Mg2HfNbN4 (P2/m)
functional: r2SCAN
spectral width of the indefinite-permittivity range: 0.49 eV
mean interband ε″ (800–2500 nm): 0.70

Li8P2S (Immm)
functional: r2SCAN shifted to the HSE06 gap
static refractive index n(0): 2.40
optical dielectric constant: 5.77
index of refraction n for 589 nm light: 2.57
long-wavelength refractive-index anisotropy: 0.058
Δn at 589 nm: 0.086
photon energy hν at the 1 per micron onset of direct absorption: 2.85 eV